DFT (r2SCAN) gives Cs3AlO3 (C2/m) an enthalpy of formation of -2.08 eV per atom.
r²SCAN+rVV10 predicts that wurtzite mercury(II) sulfide (P6_3mc) has an enthalpy of formation of -0.20 eV per atom. When HgS (α, P3121) is measured, the formation enthalpy is -58 kJ/mol.